Calculated properties

Compound, Space group, Case, Functional, Remark, ΔE_sub [eV]
hexagonal gallium(III) sulfide, -, "Li substitutional on Ga (site 1 of 2), 1 in 12", DFT (r2SCAN), -, 0.38
Ca1 Si1 Zn1, "P6_3/mmc, no. 194", "Li substitutional on Zn, 1 in 8", hybrid DFT (HSE06), -, 0.49
Ca1 Ir4 Si4 Zr1, "P4/mmm, no. 123", "Pd substitutional on Ir, 1 in 12", r2SCAN+SOC, doubtful: it includes the strain energy of another functional's geometry, 0.61
CuSiO3, Pmma, "Ge substituting for O (2-fold site), 1 in 24", TM, not the ground state; doubtful: it includes the strain energy of another functional's geometry, 7.12
Al2 Ru3 Ta1, "P4/mmm, no. 123", "Zr substitutional on Ta, 1 in 4", DFT (LDA), doubtful: it includes the strain energy of another functional's geometry, 0.12
delafossite ScCuO2, "R-3m, no. 166", "Mo substitutional on Sc, 1 in 7", DFT-PBEsol, -, 5.75
O6 Os1 Sr2 Ti1, "Fm-3m, no. 225", "N substitutional on O, 1 in 18", SevenNet-l3i5 (machine-learned potential), -, 3.11
titanium disilicide (TiSi2), "C2/c, no. 15", "Mo substitutional on Si (12-fold site), 1 in 20", SCAN+rVV10, doubtful: it includes the strain energy of another functional's geometry, 1.30
Au2 Ga1 Pd1 Sc4, "R-3m, no. 166", "Zn substitutional on Ga, 1 in 4", r2SCAN+SOC, -, 0.40
15R-silicon carbide, -, "Sn substitutional on Si (site 3 of 5), 1 in 20", DFT (LDA), doubtful: it includes the strain energy of another functional's geometry, 3.09
As4 Fe1, "C2/m, no. 12", "Se substitutional on As (next to 3 As and 1 Fe), 1 in 24", SCAN+rVV10, doubtful: it includes the strain energy of another functional's geometry, 0.82
Cs2InF5, P4/mmm, "Sr substituting for Cs, 1 in 8", DFT (r2SCAN), -, 0.08
SrGaP, Pnma, "As substituting for P, 1 in 8", hybrid DFT (HSE06), doubtful: it includes the strain energy of another functional's geometry, -0.02
As1 Ga6 P5, "P-4m2, no. 115", "S substitutional on P (site 3 of 3), 1 in 20", hybrid DFT (HSE06), doubtful: it includes the strain energy of another functional's geometry, 0.95
C1 Mo2 Si2 Sr1, "P4/mmm, no. 123", "P substitutional on C, 1 in 4", hybrid DFT (HSE06), -, 0.12
silver thiophosphate (Ag3PS4), "Pmn2_1, no. 31", "Ta substitutional on Ag (site 1 of 2), 1 in 12", PET-OMat-S+D3(BJ) (machine-learned potential), -, 0.69
Br5 Cs2 Mo1 O1, "I4mm, no. 107", "N substitutional on O, 1 in 4", r2SCAN+rVV10, -, 3.25
Cd1 Li2 S4 Si1, "I-4, no. 82", "vanadium substitutional on Si, 1 in 4", DFT-PBEsol, -, 0.70
Al2 Mo5 Ti1, "R-3m, no. 166", "Zn substitutional on Al, 1 in 8", DFT (r2SCAN), -, 1.03
wurtzite-derived Zn2PN3, -, "Pt substitutional on Zn, 1 in 12", MACE-MPA-0+D3(BJ) (machine-learned potential), -, 3.28
W2Ru5Co, Amm2, "Zr substituting for W (site 1 of 2), 1 in 8", DFT (r2SCAN), -, -0.05
Pd7ZnAs2Te2, I4/mmm, "Al substituting for As, 1 in 4", MACE-MPA-0 (machine-learned potential), -, -0.08
ordered Ba0.5Sr0.5SnSe2, "P2/m, no. 10", "Bi substitutional on Sn (site 1 of 2), 1 in 8", WC, doubtful: it includes the strain energy of another functional's geometry, 1.11
monoclinic NbTe2, C2/m, "Au substituting for Nb (site 2 of 2), 1 in 9", DFT (r2SCAN), -, 2.01